Simulation summary

According to SevenNet-l3i5 (machine-learned potential), ZrHf3N4 (R-3m) (+3% biaxial strain in the (10-10) plane, other dimensions held) has an energy relative to the unstrained structure of 36.84 meV atom⁻¹ and an average in-plane stress (tensile positive) of 15.62 GPa.

At the PBE+D3(BJ) level, platinum(IV) sulfide (P-3m1) (-1% uniaxial strain along [11-20]) shows an energy relative to the unstrained structure of 0.920 meV atom⁻¹ and a tension-positive uniaxial stress of -1.718 GPa.